Computed values

We ran rev-vdW-DF2 on CO on the Ni/Si-terminated NiSi(010) surface (b < a < c setting) and found that its ΔE_ZPE upon adsorption is 0.07 eV, its Bader net charge Q_ads is -0.19 e, its work-function difference between the surface with and without the adsorbate, one adsorbate per 1.16 nm² is 0.07 eV and its highest adsorbate normal-mode frequency (harmonic approximation) is 2010 cm⁻¹.

When the reaction O-Ta(NMe2)4* + H2O → O-Ta(NMe2)3(OH)* + HNMe2 (co-reactant's ligand exchange; following O-H* + Ta(NMe2)5 → O-Ta(NMe2)4* + HNMe2; the grafted Ta is bonded to two O of the surface) on amorphous InGaZnO₄ with 6.9 OH groups per square nanometer (1.16 nm² cell) is calculated with r2SCAN+rVV10 (remark: one patch of a glass that a learned potential made), the Bader net atomic charge on the reacting Ta atom, transition state is 2.79 e, the Bader net atomic charge on the reacting N atom, transition state is -1.21 e, the Bader net atomic charge on the reacting O atom, transition state is -1.22 e and the Bader net atomic charge on the reacting H atom, transition state is 0.58 e.

We ran r2SCAN+rVV10//rev-vdW-DF2 on atomic O adsorbed on Ru(0001) precovered with 1.9 (Cp) per nm² (1.59 nm² cell) (remark: the same calculation in rev-vdW-DF2 missed its lab check on clean surfaces; the clean surface's cell may differ in width) and found that its shift in adsorption energy vs. the clean surface (positive if weaker) is 0.08 eV.

We ran r2SCAN+rVV10 on the band of the bend of OH bonded to Si (one mode per cell) at the reacting site after the step O-H* + MoO2Cl2 → O-MoO2Cl* + HCl on OH/H-terminated Si(100)-(2×1) (one of each per dimer, all OH on the same side of the dimer row) (1.2 nm² cell) (remark: the product may have lower forms) and found that its harmonic vibrational frequency is 881 cm⁻¹.

We ran optB88-vdW//rev-vdW-DF2 on an adlayer of atomic F on Co(0001) (0.85 nm² cell) (remark: not checked against measurements; at best metastable in rev-vdW-DF2; may be far too high, as forms that rebuild the surface were set aside) and found that its adsorbate formation energy averaged over the layer, 21.2 nm⁻², with the chemical potential set by F₂(g) is -1.69 eV.

When the reaction MoH2Cp2* → MoHCp2* + H* on Mo(110) precovered with 4.6 NH per nm² (1.75 nm² cell) is calculated with rev-vdW-DF2 (remark: this method missed its lab check on clean surfaces' barriers; the clean surface's value is doubtful), the ΔEa,app (covered − clean), with gas-phase reference states is 0.55 eV.

We ran ωB97M(2)//PBE0-D3(BJ) on the gas-phase reaction MoCl2(OH)3 → MoCl2(OH)2 + OH (remark: not checked against measurements) and found that its BDE at 298 K is 302.7 kJ mol⁻¹.

When the gas-phase dissociative electron attachment e⁻ + Ta(NMe2)5 → Ta(NMe2)4⁻ + NMe2 is calculated with ωB97M-V//ωB97X-D3(BJ) (remark: not checked against measurements), the thermodynamic threshold energy at 0 K is 3.11 eV.